DFT results

ordered Sn0.5Ge0.3Si0.2 in Cm, #8 (ε_biax = +0.5% in the (001) plane) was studied in PET-OMat-S (machine-learned potential), where its E_strain equals 0.435 meV/atom and its half-trace of the in-plane stress tensor (compression negative) equals 0.464 GPa.
Within SevenNet-l3i5 (machine-learned potential), cesium zinc zirconium fluoride (Cs2Zn3ZrF12) in R-3m, #166 ((0001) biaxial strain, ε∥ = +3.6%, ε⊥ = 0) is found to have an E_strain of 14.78 meV/atom and a half-trace of the in-plane stress tensor (compression negative) of 3.442 GPa.
Within PET-OMAD-S+D3(BJ) (machine-learned potential), BaSrTi2O6 in I4mm (+1% uniaxial strain along [100]) is found to have an E_strain of 1.029 meV/atom and a uniaxial stress (tension positive) of 2.769 GPa.
WMoO6 in P4mm (+1.6% uniaxial strain along [100]) was studied in BLYP, where its E_strain equals 2.254 meV/atom and its uniaxial stress (tension positive) equals 3.151 GPa.
CuNi2O3 in C2/m (-2.4% uniaxial strain along [001]) was studied in SevenNet-l3i5 (machine-learned potential), where its E_strain equals 3.091 meV/atom and its uniaxial stress (tension positive) equals -4.240 GPa.
Mo2Ga5 intermetallic in P4/mbm, #127 (shear strain of +5.4% between the [100] and [001] directions) was studied in SevenNet-0 (machine-learned potential), where its E_strain equals -9.723 meV/atom and its σ_shear equals 0.059 GPa.
Within SevenNet-l3i5 (machine-learned potential), yttrium scandium aluminum nitride (YSc4Al2N7) in I4mm, #107 (ε_biax = -0.8% in the (100) plane) is found to have an E_strain of 1.642 meV/atom and a half-trace of the in-plane stress tensor (compression negative) of -2.922 GPa.
α-quartz SiO2 in P3221, #154 (ε_biax = -1.2% in the (0001) plane) was studied in DFT-PBEsol, where its E_strain equals 1.362 meV/atom and its half-trace of the in-plane stress tensor (compression negative) equals -0.990 GPa.
ordered WSe1.75Te0.25 in Pm, #6 (ε_biax = +1.6% in the (001) plane) was studied in PBE+D3(BJ), where its E_strain equals 6.826 meV/atom and its half-trace of the in-plane stress tensor (compression negative) equals 3.322 GPa.
In4O4SSe in Pmmm, #47 ((001) biaxial strain, ε∥ = +2%, ε⊥ = 0) was studied in DFT-PBEsol, where its E_strain equals 9.700 meV/atom and its half-trace of the in-plane stress tensor (compression negative) equals 4.513 GPa.
Within MACE-MPA-0 (machine-learned potential), Al5In2AsSb4P2 in Cm, #8 ([100] axis strained uniaxially by -1%) is found to have an E_strain of 0.428 meV/atom and a uniaxial stress (tension positive) of -0.494 GPa.
Within WC, ordered Sn0.5Si0.5C in P63mc, #186 ([0001] axis strained uniaxially by -1.5%) (remark: doubtful: it includes the strain energy of another functional's geometry) is found to have an E_strain of 3.291 meV/atom.
Within DFT-PBEsol, ordered Ge0.75Si0.25 in P-4m2, #115 (ε_biax = -1% in the (100) plane) is found to have an E_strain of 2.444 meV/atom and a half-trace of the in-plane stress tensor (compression negative) of -1.759 GPa.
In2Ga3AlSb6 in P3m1 (+4.5% shear strain between [1-100] and [11-20]) was studied in DFT-PBE, where its E_strain equals 4.949 meV/atom and its σ_shear equals 1.144 GPa.
Within DFT-PBEsol, α-TeO2 ([110] axis strained uniaxially by -3.6%) is found to have an E_strain of 8.388 meV/atom and a uniaxial stress (tension positive) of -5.091 GPa.
Within SevenNet-l3i5+D3(BJ) (machine-learned potential), PbSiP2 in P3m1, #156 (ε_biax = +0.8% in the (0001) plane) is found to have an E_strain of 0.712 meV/atom and a half-trace of the in-plane stress tensor (compression negative) of 0.573 GPa.